Calculated properties

Formula & System & Functional & Result \\
\hline
an isolated pair of neutral Sr and Ru atoms & lowest electronic state found, positive if the Ru end is positive & scalar-relativistic r2SCAN & permanent dipole moment (PDM) at R = 0.3 Å -2.46 D; permanent dipole moment (PDM) at R = 0.35 Å 3.66 D; permanent dipole moment (PDM) at R = 0.45 Å 0.83 D; permanent dipole moment (PDM) at R = 0.5 Å 0.46 D; permanent dipole moment (PDM) at R = 0.6 Å 0.82 D; permanent dipole moment (PDM) at R = 0.7 Å 0.79 D \\
gaseous ScCl2(OH) & - & PBE0-D3(BJ) & dipole moment 3.02 D; E_HOMO -8.86 eV; calculated E_LUMO − E_HOMO 6.26 eV; zero-point vibrational energy 38.8 kJ/mol; S°_298 343 J/(mol K); strongest infrared absorption peak, harmonic wavenumber 4002 1/cm \\